## tetragonal PbSnTe2 [P4/mmm, no. 123], ion: Pb, by: vacancy, directions: 1
a search for hops corrected in HSE06 (with a learned potential, which alone relaxed some or all structures) results
E_m(V_Pb) along the lowest-barrier path (HSE06): 1.25 eV